Simulation summary

Q: What does DFT (LDA) give for the (11-20) surface plane of AlInO3 [R3c] (10.2 Å film)?
A: The γ_surf is 1.6 J m⁻².

Q: What does DFT (LDA) give for the (11-20) surface plane of ordered W0.5Mo0.5N [P3m1] (5.8 Å film)?
A: The γ_surf is 1.8 J m⁻².

Q: What does DFT-PBE give for the (10-10) surface plane of dhcp K (16.3 Å film)?
A: The γ_surf is 0.1 J m⁻².
When K (Im-3m) is measured, the mean surface energy is 0.12 J/m².

Task: estimate the DFT-r2SCAN result for the (001) surface plane of rutile TiO2 (7.4 Å film) (remark: doubtful: it includes the strain energy of another functional's geometry).
Answer: γ_surf 1.9 J m⁻²
In the lab, TiO2 (rutile, P42/mnm) shows a mean surface energy of 2.2 J/m² (calorimetry).

Q: What does DFT-PBE give for the (001) surface of PdAu2 [I4/mmm] (12.1 Å film)?
A: The γ_surf is 1.0 J m⁻².

Task: estimate the optB88-vdW result for the (100) surface of LaZnSbO [P4/nmm] (4.2 Å film) (remark: doubtful: it includes the strain energy of another functional's geometry).
Answer: γ_surf 0.8 J m⁻²

Task: estimate the DFT (LDA) result for the (100) surface plane of orthorhombic NiTiSi (12.3 Å film) (remark: doubtful: it includes the strain energy of another functional's geometry).
Answer: γ_surf 3.2 J m⁻²

Task: estimate the revPBE result for the (010) surface plane of WP2 [Cmc2_1] (22.3 Å film) (remark: doubtful: it includes the strain energy of another functional's geometry).
Answer: γ_surf 1.3 J m⁻²

Q: What does RPBE give for the (010) surface plane of MoWTa2Si8 [Cmm2] (12.0 Å film) (remark: doubtful: it includes the strain energy of another functional's geometry)?
A: The γ_surf is 2.0 J m⁻².

Q: What does DFT-PBE give for the (001) surface plane of NiCoFe2 [Cmcm] (8.2 Å film)?
A: The γ_surf is 2.0 J m⁻².

Task: estimate the DFT-r2SCAN result for the (11-20) surface plane of VTaC [P3m1] (4.5 Å film) (remark: doubtful: it includes the strain energy of another functional's geometry).
Answer: γ_surf 3.5 J m⁻²

Task: estimate the DFT-PBE result for the (11-20) surface plane of AlYO3 [R-3c] (8.0 Å film).
Answer: γ_surf 1.2 J m⁻²

Task: estimate the PW91 result for the (11-20) surface of MgZnO2 [R-3m] (4.5 Å film).
Answer: γ_surf 2.1 J m⁻²

Task: estimate the DFT (LDA) result for the (11-20) surface plane of BiMn [P6_3/mmc] (8.4 Å film) (remark: doubtful: it includes the strain energy of another functional's geometry).
Answer: γ_surf 1.0 J m⁻²

Q: What does DFT-PBEsol give for the (001) surface plane of orthorhombic SnF2 (12.4 Å film) (remark: doubtful: the cells may differ in a second way, such as a distortion that only some of them made, so their differences needn't come from the stated change)?
A: The γ_surf is 0.1 J m⁻².

Task: estimate the DFT (LDA) result for the (110) surface plane of rock salt ZrC (11.6 Å film) (remark: doubtful: it includes the strain energy of another functional's geometry).
Answer: γ_surf 3.7 J m⁻²
Experiment gives ZrC (Fm-3m) a mean surface energy of 0.9 J/m².

Task: estimate the DFT-PBE result for the (11-20) surface plane of HgCdSSe [R3m] (8.4 Å film) (remark: doubtful: it includes the strain energy of another functional's geometry).
Answer: γ_surf 0.2 J m⁻²

Q: What does DFT-r2SCAN give for the (001) surface plane of Cu2Ti [Cmcm] (6.5 Å film)?
A: The γ_surf is 1.8 J m⁻².

Task: estimate the PET-OMat-S (machine-learned potential) result for the (11-20) surface plane of Si3C [R3m] (6.6 Å film).
Answer: γ_surf 0.9 J m⁻²

Q: What does PET-OMat-S (machine-learned potential) give for the (100) surface plane of In3P2Sb [I-4m2] (4.3 Å film)?
A: The γ_surf is 0.4 J m⁻².

Task: estimate the PET-OMAD-S (machine-learned potential) result for the (001) surface plane of W2NbSi6 [C2/m] (13.5 Å film).
Answer: γ_surf 2.7 J m⁻²

Q: What does DFT-PBE give for the (11-20) surface plane of HfSiC2 [R3m] (5.0 Å film)?
A: The γ_surf is 1.7 J m⁻².

Q: What does PET-OMAD-S (machine-learned potential) give for the (100) surface of KAgSb2S4 [C2] (13.6 Å film)?
A: The γ_surf is 0.1 J m⁻².

Q: What does DFT (LDA) give for the (100) surface plane of ordered Ta0.5Nb0.5Sb [Imm2] (7.3 Å film)?
A: The γ_surf is 2.0 J m⁻².